crystal  space group  method  remark  result
CaCuAuGa2  I-4m2  r2SCAN  -  states at the Fermi level 0.42 per eV per atom
Ag2Br6CdMn  No. 146  r2SCAN+U+rVV10 shifted to the HSE06 gap  -  refractive index at long wavelengths 2.07; electronic permittivity 4.28; refractive index at 589 nm 2.14; birefringence at long wavelengths 0.023; birefringence at 589 nm 0.024; Abbe number 20
CoMgZn11  No. 12  r2SCAN  -  log moment slope with log volume 8.18; hydrostatic bulk modulus 90.1 GPa
AlCuSc3  No. 63  r2SCAN  -  nearest neighbours (Sc–Cu) 2.86 Å; nearest neighbours (Sc–Al) 2.87 Å
Cu2O(SO4)  Pnnm  r2SCAN+U  -  mean Bader basin volume (Cu) 10.6 Å³; mean Bader basin volume (S) 3.5 Å³; mean Bader basin volume (O) 14.2 Å³
MoO7Pr3  No. 19  r2SCAN+U  -  electron mass (along b) 2.7 m_e; electron mass (along a) 33 m_e
GaTa4Te6Se2  Imm2  r2SCAN+rVV10  -  net moment 0.1 μB per atom
AgF6MgZn  No. 15  r2SCAN  -  net moment 0.0 μB per atom
Pb4Os6O19  I23  r2SCAN  -  log moment slope with log volume 2.18; hydrostatic bulk modulus 134 GPa
MnPt6Ti  No. 123  r2SCAN  -  site moments (Mn) 4.17 μB
Au3Ga4Sr  No. 123  r2SCAN  -  width of hyperbolic range 0.00 eV; mean interband ε2 from 800 to 2500 nm 38
C36 TiCr2  P63/mmc  r2SCAN  metallic, and in good metals electrons carry most of the heat  bulk over shear modulus 2.76; longitudinal sound speed 7.04 km/s; transverse sound speed 3.48 km/s; mean sound speed 3.90 km/s; Debye temperature 491 K; minimum lattice thermal conductivity 1.4 W/(m K)
Sr2Au6Sn3  P-62m  r2SCAN  -  absorption of a small sphere in water (400 to 700 nm) 23 μm²/μm³; absorption of a small sphere in water (700 to 1350 nm) 5.2 μm²/μm³
YPt3Si  P4mm  r2SCAN  -  plasma frequency 5.03 eV; rms Fermi velocity 6.13 ×10⁵ m/s; resistivity times mean free path 13.2 ×10⁻¹⁶ Ω m²; lowest plasma frequency 4.57 eV; highest plasma frequency 5.84 eV; resistivity times mean free path along best axis 10.5 ×10⁻¹⁶ Ω m²
Bi2(SO4)3  P21/c  r2SCAN  -  electron mass (at 2° from [10−1]) 1.4 m_e; electron mass (along b) 2.5 m_e; electron mass (at 24° from the normal to the bc plane) 3.8 m_e
RuPt  P4/nmm  r2SCAN  -  energy of formation 0.0 eV per atom